Within MPB, on r²SCAN with the gap of HSE06, orthorhombic magnesium silicon nitride (No. 33) is found to have a shortest wavelength at which a waveguide's dispersion is anomalous of 555 nm.
Within MPB, on r²SCAN with the gap of HSE06, scheelite-type CaMoO4 (I41/a) is found to have a shortest wavelength at which a waveguide's dispersion is anomalous of 626 nm.
CaBiMgSbO6 (P21) was studied in MPB, on r²SCAN with the gap of HSE06, where its shortest wavelength at which a waveguide's dispersion is anomalous equals 623 nm.
AlBO3 (C2/c) was studied in MPB, on r²SCAN with the gap of HSE06, where its shortest wavelength at which a waveguide's dispersion is anomalous equals 446 nm.